Calculations on Rb2LiInH6 (Fm-3m) with DFT-PBEsol yield a lowest optical phonon at the zone centre (negative if imaginary) of 100.4 cm⁻¹.
With DFT-PBEsol, we obtain for InB₃AsSb₃ (Amm2) a lowest optical phonon at the zone centre (negative if imaginary) of 36.12 cm⁻¹, a reflectance at 589 nm of 40.60 %, a refractive index at 589 nm of 4.423, a refractive index at 193 nm of 1.128 and an extinction coefficient at 193 nm of 2.713.